Computed values

[PBE] EuTa2O6 in P4/mmm, -1.6% biaxial strain in the (001) plane: DOS within ~0.2 eV of EF = 0.433 states/eV per atom, spin polarisation of the electronic states near the Fermi level = 80.50 %, highest spin moment of any atom = 6.484 Bohr magnetons, strain-induced change in total energy = 9.829 meV/atom, average in-plane stress (tensile positive) = -6.838 GPa
[PBEsol] YPt intermetallic in Pnma, orthorhombic, on the lattice of YNi: DOS within ~0.2 eV of EF = 0.563 states/eV per atom